A Si dangling bond (backed by two Si and one Ge, a centre of the Pb family) with B in place of the Si near the interface of SiO₂ on Si₀.₇₅Ge₀.₂₅(001) coherently strained to Si (depth in Si₀.₇₅Ge₀.₂₅ = 0.9 Å, relative to interface 1) was studied in hybrid DFT (HSE06) (remark: one site in one model; this method missed its lab check), where its E(0/-1) − EV, with EV of Si₀.₇₅Ge₀.₂₅ equals 0.89 eV.